Simulation summary

[r2SCAN+rVV10] H-covered Si(100)-p(2×1) with all dimers doubly occupied (one H per dimer Si), surface Si atom (bonded to 3 Si, and to Si of the adsorbate; level with the adsorbate-free surface's top heavy atom) beside the adsorbed product of the step Si-H* + SiHCl3 → Si-SiHCl2* + HCl, coverage 0.85 per nm² (remark: the product may have lower forms): min. Si-Si bond distance = 2.36 Å, longest Si-Si bond distance = 2.41 Å, Si–Si_ads bond length = 2.34 Å